DFT results

When BaScZn10 in Pmmm is calculated with r2SCAN, the per-atom electron population of the occupied Ba(5p) states is 6.0, the barium 5p band centre (filled states only, Fermi level at zero) is -13.51 eV, the per-atom electron population of the occupied Sc(3d) states is 2.3, the scandium 3d band centre (filled states only, Fermi level at zero) is -1.59 eV, the per-atom electron population of the occupied Zn(3d) states is 10 and the zinc 3d band centre (filled states only, Fermi level at zero) is -7.69 eV.
When Mg2O4Ti in C2 is calculated with r2SCAN, the per-atom electron population of the occupied Ti(3d) states is 1.9, the Ti 3d-band center vs. VBM (occupied states) is -2.81 eV, the per-atom electron population of the occupied O(2p) states is 5.2 and the O 2p-band center vs. VBM (occupied states) is -1.82 eV.
We ran r2SCAN on AuTa2W in Cmmm and found that its per-atom electron population of the occupied Ta(5d) states is 4.1, its tantalum 5d band centre (filled states only, Fermi level at zero) is -2.32 eV, its per-atom electron population of the occupied W(5d) states is 4.9, its tungsten 5d band centre (filled states only, Fermi level at zero) is -2.60 eV, its per-atom electron population of the occupied Au(5d) states is 9.5 and its gold 5d band centre (filled states only, Fermi level at zero) is -5.43 eV.
We ran r2SCAN on Al3Hf3Ni2Rh in P-62m and found that its per-atom electron population of the occupied Al(3p) states is 2.4 and its aluminum 3p band centre (filled states only, Fermi level at zero) is -3.12 eV.
When CaIn9Sc2 in P4/mmm is calculated with r2SCAN, the per-atom electron population of the occupied Sc(3d) states is 2.0, the scandium 3d band centre (filled states only, Fermi level at zero) is -1.72 eV, the per-atom electron population of the occupied In(5s) states is 1.2, the indium 5s band centre (filled states only, Fermi level at zero) is -5.46 eV, the per-atom electron population of the occupied In(5p) states is 2.1 and the indium 5p band centre (filled states only, Fermi level at zero) is -3.26 eV.
When F3Ni in R-3 is calculated with r2SCAN+U, the per-atom electron population of the occupied Ni(3d) states is 7.9, the Ni 3d-band center vs. VBM (occupied states) is -2.87 eV, the per-atom electron population of the occupied F(2p) states is 5.6 and the F 2p-band center vs. VBM (occupied states) is -2.67 eV.
We ran r2SCAN+rVV10 on Ag3Br3Cl2 in Cm and found that its per-atom electron population of the occupied Ag(4d) states is 9.7, its silver 4d band centre (filled states only, Fermi level at zero) is -3.18 eV, its per-atom electron population of the occupied Br(4p) states is 5.4, its bromine 4p band centre (filled states only, Fermi level at zero) is -2.64 eV, its per-atom electron population of the occupied Cl(3p) states is 5.5 and its chlorine 3p band centre (filled states only, Fermi level at zero) is -2.76 eV.
When F6In2O2 in Fmmm is calculated with r2SCAN+rVV10, the per-atom electron population of the occupied F(2p) states is 5.5 and the F 2p-band center vs. VBM (occupied states) is -3.80 eV.
We ran r2SCAN on Co4PdZr in F-43m and found that its per-atom electron population of the occupied Zr(4d) states is 3.2, its zirconium 4d band centre (filled states only, Fermi level at zero) is -2.71 eV, its per-atom electron population of the occupied Co(3d) states is 7.7, its cobalt 3d band centre (filled states only, Fermi level at zero) is -2.86 eV, its per-atom electron population of the occupied Pd(4d) states is 9.3 and its palladium 4d band centre (filled states only, Fermi level at zero) is -3.31 eV.
When As2Cu2Zr in P-3m1 is calculated with r2SCAN, the per-atom electron population of the occupied Zr(4d) states is 3.0, the zirconium 4d band centre (filled states only, Fermi level at zero) is -3.40 eV, the per-atom electron population of the occupied Cu(3d) states is 9.7, the copper 3d band centre (filled states only, Fermi level at zero) is -3.58 eV, the per-atom electron population of the occupied As(4s) states is 1.6 and the arsenic 4s band centre (filled states only, Fermi level at zero) is -12.28 eV.
We ran r2SCAN on Ba4Pt3O9 in P1 and found that its per-atom electron population of the occupied Ba(5p) states is 5.9, its Ba 5p-band center vs. VBM (occupied states) is -11.90 eV, its per-atom electron population of the occupied Pt(5d) states is 7.9, its Pt 5d-band center vs. VBM (occupied states) is -3.42 eV, its per-atom electron population of the occupied O(2p) states is 5.0 and its O 2p-band center vs. VBM (occupied states) is -3.39 eV.
When AgCu4Yb in F-43m is calculated with r2SCAN, the per-atom electron population of the occupied Ag(4d) states is 9.8 and the silver 4d band centre (filled states only, Fermi level at zero) is -5.13 eV.
We ran r2SCAN on Cu2NiZn5 in I4/mmm and found that its per-atom electron population of the occupied Ni(3d) states is 9.1, its nickel 3d band centre (filled states only, Fermi level at zero) is -1.84 eV, its per-atom electron population of the occupied Cu(3d) states is 9.8, its copper 3d band centre (filled states only, Fermi level at zero) is -3.46 eV, its per-atom electron population of the occupied Zn(3d) states is 10 and its zinc 3d band centre (filled states only, Fermi level at zero) is -7.86 eV.
When Al5PtSc6 in Cmmm is calculated with r2SCAN, the per-atom electron population of the occupied Sc(3d) states is 1.9, the scandium 3d band centre (filled states only, Fermi level at zero) is -2.23 eV, the per-atom electron population of the occupied Pt(5d) states is 8.9, the platinum 5d band centre (filled states only, Fermi level at zero) is -3.97 eV, the per-atom electron population of the occupied Al(3p) states is 2.4 and the aluminum 3p band centre (filled states only, Fermi level at zero) is -2.88 eV.
We ran r2SCAN on CrInNa2S4 in P2/m and found that its per-atom electron population of the occupied In(5s) states is 0.9, its In 5s-band center vs. VBM (occupied states) is -6.07 eV, its per-atom electron population of the occupied In(5p) states is 1.6, its per-atom electron population of the occupied Cr(3d) states is 4.6, its Cr 3d-band center vs. VBM (occupied states) is -1.82 eV and its per-atom electron population of the occupied S(3p) states is 4.9.
We ran r2SCAN+rVV10 on CsSSiTe2Tl in C2/m and found that its per-atom electron population of the occupied Cs(5p) states is 6.0, its Cs 5p-band center vs. VBM (occupied states) is -8.25 eV, its per-atom electron population of the occupied Tl(6s) states is 1.9, its Tl 6s-band center vs. VBM (occupied states) is -4.38 eV, its per-atom electron population of the occupied Tl(6p) states is 1.1 and its per-atom electron population of the occupied Si(3p) states is 2.3.
When hexagonal NbSi2 is calculated with r2SCAN, the per-atom electron population of the occupied Nb(4d) states is 4.6, the niobium 4d band centre (filled states only, Fermi level at zero) is -2.88 eV, the per-atom electron population of the occupied Si(3p) states is 2.6 and the silicon 3p band centre (filled states only, Fermi level at zero) is -4.21 eV.
We ran r2SCAN on Sr6GeO8 in Fm-3m and found that its per-atom electron population of the occupied Ge(4s) states is 0.7, its Ge 4s-band center vs. VBM (occupied states) is -6.17 eV, its per-atom electron population of the occupied Ge(4p) states is 1.0, its Ge 4p-band center vs. VBM (occupied states) is -3.18 eV, its per-atom electron population of the occupied O(2p) states is 5.3 and its O 2p-band center vs. VBM (occupied states) is -1.21 eV.
When Pt2SY6 in P2_1/c is calculated with r2SCAN, the per-atom electron population of the occupied Y(4d) states is 2.0, the yttrium 4d band centre (filled states only, Fermi level at zero) is -1.88 eV, the per-atom electron population of the occupied Pt(5d) states is 9.0, the platinum 5d band centre (filled states only, Fermi level at zero) is -3.55 eV, the per-atom electron population of the occupied S(3p) states is 4.6 and the sulfur 3p band centre (filled states only, Fermi level at zero) is -5.06 eV.
When MgIr2B2 in Fddd is calculated with r2SCAN, the per-atom electron population of the occupied Ir(5d) states is 8.0, the iridium 5d band centre (filled states only, Fermi level at zero) is -3.86 eV, the per-atom electron population of the occupied B(2p) states is 2.6 and the boron 2p band centre (filled states only, Fermi level at zero) is -4.48 eV.
When BaBr8Rb6 in Fm-3m is calculated with r2SCAN+rVV10, the per-atom electron population of the occupied Rb(4p) states is 6.0, the Rb 4p-band center vs. VBM (occupied states) is -8.68 eV, the per-atom electron population of the occupied Ba(5p) states is 6.0, the Ba 5p-band center vs. VBM (occupied states) is -10.51 eV, the per-atom electron population of the occupied Br(4p) states is 5.8 and the Br 4p-band center vs. VBM (occupied states) is -0.39 eV.
We ran r2SCAN on antifluorite Na2S and found that its per-atom electron population of the occupied S(3p) states is 5.4 and its S 3p-band center vs. VBM (occupied states) is -0.59 eV.
We ran r2SCAN on Y4AuInO in Cmcm and found that its per-atom electron population of the occupied Y(4d) states is 1.9, its yttrium 4d band centre (filled states only, Fermi level at zero) is -2.09 eV, its per-atom electron population of the occupied Au(5d) states is 9.5, its gold 5d band centre (filled states only, Fermi level at zero) is -4.90 eV, its per-atom electron population of the occupied In(5s) states is 1.2 and its indium 5s band centre (filled states only, Fermi level at zero) is -5.78 eV.
When C4H7NO4 in P2_1 is calculated with r2SCAN+rVV10, the per-atom electron population of the occupied C(2p) states is 2.4, the C 2p-band center vs. VBM (occupied states) is -5.25 eV, the per-atom electron population of the occupied H(1s) states is 0.6, the H 1s-band center vs. VBM (occupied states) is -6.05 eV, the per-atom electron population of the occupied O(2p) states is 4.7 and the O 2p-band center vs. VBM (occupied states) is -3.10 eV.
When Sr2GaGe in P21/m is calculated with r2SCAN, the per-atom electron population of the occupied Ga(4s) states is 1.4, the gallium 4s band centre (filled states only, Fermi level at zero) is -5.66 eV, the per-atom electron population of the occupied Ga(4p) states is 2.8, the gallium 4p band centre (filled states only, Fermi level at zero) is -1.40 eV, the per-atom electron population of the occupied Ge(4s) states is 1.5 and the germanium 4s band centre (filled states only, Fermi level at zero) is -7.92 eV.
We ran r2SCAN on Ge2IrNi in P2_1/m and found that its per-atom electron population of the occupied Ni(3d) states is 8.8, its nickel 3d band centre (filled states only, Fermi level at zero) is -2.28 eV, its per-atom electron population of the occupied Ir(5d) states is 8.1, its iridium 5d band centre (filled states only, Fermi level at zero) is -3.24 eV, its per-atom electron population of the occupied Ge(4s) states is 1.5 and its germanium 4s band centre (filled states only, Fermi level at zero) is -9.17 eV.
When beta-Na2S2 is calculated with r2SCAN, the per-atom electron population of the occupied S(3p) states is 4.8 and the S 3p-band center vs. VBM (occupied states) is -2.51 eV.
We ran r2SCAN on Hg in P6/mmm and found that its per-atom electron population of the occupied Hg(5d) states is 10 and its mercury 5d band centre (filled states only, Fermi level at zero) is -6.89 eV.
We ran r2SCAN on Sr2Ag4InGe3 in P-4m2 and found that its per-atom electron population of the occupied Ge(4s) states is 1.6, its germanium 4s band centre (filled states only, Fermi level at zero) is -8.35 eV, its per-atom electron population of the occupied Ge(4p) states is 3.4 and its germanium 4p band centre (filled states only, Fermi level at zero) is -2.41 eV.
We ran r2SCAN+rVV10 on C25H28O4 in P1 and found that its per-atom electron population of the occupied C(2p) states is 2.8, its C 2p-band center vs. VBM (occupied states) is -4.66 eV, its per-atom electron population of the occupied H(1s) states is 0.7, its H 1s-band center vs. VBM (occupied states) is -4.75 eV, its per-atom electron population of the occupied O(2p) states is 4.5 and its O 2p-band center vs. VBM (occupied states) is -3.89 eV.
We ran r2SCAN on F9Hg2LiRb3 in P-3m1 and found that its per-atom electron population of the occupied Rb(4p) states is 6.0, its rubidium 4p band centre (filled states only, Fermi level at zero) is -8.24 eV, its per-atom electron population of the occupied Hg(5d) states is 9.7, its mercury 5d band centre (filled states only, Fermi level at zero) is -4.82 eV, its per-atom electron population of the occupied F(2p) states is 5.7 and its fluorine 2p band centre (filled states only, Fermi level at zero) is -2.44 eV.
We ran r2SCAN on GaIn6Mg in P4/mmm and found that its per-atom electron population of the occupied In(5s) states is 1.3, its indium 5s band centre (filled states only, Fermi level at zero) is -4.77 eV, its per-atom electron population of the occupied In(5p) states is 1.9, its indium 5p band centre (filled states only, Fermi level at zero) is -3.61 eV, its per-atom electron population of the occupied Ga(4s) states is 1.5 and its gallium 4s band centre (filled states only, Fermi level at zero) is -4.81 eV.